Calculated properties

According to r²SCAN, silicon grain-boundary diffusion along the CSL Σ5 (310)[001] symmetric tilt boundary in face-centred cubic rhodium (remark: this method missed its lab check; may depend on the cell's width) has a diffusion activation energy along [001], including any defect formation of 1.57 eV, a diffusion activation energy along [1-30], including any defect formation of 1.89 eV, a change in diffusion activation energy from bulk to boundary (direction of lowest activation energy) of -1.29 eV and an effective boundary activation energy with segregation, Qgb + E_seg, minus the bulk activation energy (lowest-Q direction) of -1.96 eV.
At the RPBE level, diffusion of H along the Σ11 (113)[1-10] symmetric tilt GB in fcc Ir (remark: the same calculation in r2SCAN missed its lab check) shows a diffusion activation energy along [1-10], including any defect formation of 0.15 eV, a diffusion activation energy along [33-2], including any defect formation of 0.54 eV, a change in diffusion activation energy from bulk to boundary (direction of lowest activation energy) of -0.16 eV and an effective boundary activation energy with segregation, Qgb + E_seg, minus the bulk activation energy (lowest-Q direction) of -0.55 eV.
At the PBEsol level, N diffusion along the coincidence interface of Rh(111) with TiN(001) (16:11 supercell match, relative rotation 4.3°, with the strain (2.4% and -0.8%) applied to TiN) (remark: the same calculation in r2SCAN missed its lab check; an idealized interface) shows a diffusion activation energy along [-101], including any defect formation of 1.25 eV, a diffusion activation energy along [1-21], including any defect formation of 1.25 eV, a change in diffusion activation energy from bulk to boundary (direction of lowest activation energy) of -0.15 eV and an effective boundary activation energy with segregation, Qgb + E_seg, minus the bulk activation energy (lowest-Q direction) of -1.26 eV.
At the r²SCAN level, V diffusion along the (10-12)[1-210] symmetric tilt grain boundary in hcp Ru (remark: this method missed its lab check) shows a diffusion activation energy along [1-210], including any defect formation of 3.88 eV and a diffusion activation energy along [10-1-1], including any defect formation of 4.16 eV.
At the r²SCAN level, Si diffusion along the Σ11 (332)[1-10] symmetric tilt grain boundary in bcc Mo (remark: this method missed its lab check) shows a diffusion activation energy along [1-10], including any defect formation of 3.07 eV, a diffusion activation energy along [11-3], including any defect formation of 2.71 eV, a change in diffusion activation energy from bulk to boundary (direction of lowest activation energy) of -1.53 eV and an effective boundary activation energy with segregation, Qgb + E_seg, minus the bulk activation energy (lowest-Q direction) of -2.21 eV.
At the r²SCAN level, H diffusion along the coincidence interface of Ir(111) with N-terminated TiN(111) (matched at 16:13 surface cells, rotated by 13.9°, TiN strained by 0.8% and 0.8%) (remark: this method missed its lab check; an idealized interface) shows a diffusion activation energy along [-101], including any defect formation of 0.91 eV, a diffusion activation energy along [1-21], including any defect formation of 0.91 eV, a change in diffusion activation energy from bulk to boundary (direction of lowest activation energy) of 0.61 eV and an effective boundary activation energy with segregation, Qgb + E_seg, minus the bulk activation energy (lowest-Q direction) of -0.56 eV.
According to r²SCAN, migration of F along a Σ3 [1-10](112) symmetric tilt grain boundary in fcc-Al (remark: this method missed its lab check) has a diffusion activation energy along [1-10], including any defect formation of 0.24 eV, a diffusion activation energy along [11-1], including any defect formation of 0.72 eV, a change in diffusion activation energy from bulk to boundary (direction of lowest activation energy) of -0.63 eV and an effective boundary activation energy with segregation, Qgb + E_seg, minus the bulk activation energy (lowest-Q direction) of -1.18 eV.
According to r²SCAN, diffusion of In along the Σ11 (113)[1-10] symmetric tilt GB in fcc Cu (remark: this method missed its lab check) has a diffusion activation energy along [1-10], including any defect formation of 1.35 eV, a diffusion activation energy along [33-2], including any defect formation of 1.70 eV, a change in diffusion activation energy from bulk to boundary (direction of lowest activation energy) of -0.35 eV and an effective boundary activation energy with segregation, Qgb + E_seg, minus the bulk activation energy (lowest-Q direction) of -0.73 eV.